Calculated properties

Formula  Symmetry  Theory  Remark  Pugh's ratio B/G  Speed of sound (longitudinal) [km s⁻¹]  S-wave velocity VS [km s⁻¹]  Mean acoustic wave velocity [km s⁻¹]  Characteristic Debye temperature Θ [K]  Lower limit of lattice thermal conductivity [W/m·K]
CoPdPt3  C2/m  DFT-r2SCAN  metallic, and in good metals electrons carry most of the heat  2.75  4.45  2.20  2.47  301  0.83
Mg6AuGa2  P-62m  DFT-r2SCAN  metallic, and in good metals electrons carry most of the heat  1.86  4.58  2.57  2.86  316  0.74